Formula; System; Method; Remark; Overall free-energy barrier ΔG‡ (25 °C, largest climb from the reactants or any earlier minimum) [kJ/mol]; log₁₀(k_TST/s⁻¹) per bond (25 °C, [preassociated etchant] = 1 M)
Si–N bond cleavage in the silicon nitride cluster model Si(NHSiH3)(NH2)2-NH2 by HF with H3PO4 in aqueous solution; explicit solvation by 3 extra waters, 1 molar etchant in preassociated form, associative channel; LC-ωPBE-D3(BJ)/SMD//B3LYP-D4; "this method missed its lab check; ωB97M-V's Si-N barriers are far below those from measured etch rates"; 85.6; -2.2